Simulation summary

- MnP-type MoAs (Pnma): DFT (r2SCAN) Drude plasma frequency 3.1 eV, rms Fermi velocity 0.33 ×10⁶ m/s, electron–phonon coupling-weighted log-average phonon energy ħω_log 18 meV, coupling-weighted RMS phonon energy 20 meV, electron-phonon coupling constant λ times mean square phonon energy 210 meV², phonon energy at 50% of the integrated e-ph coupling strength λ 18 meV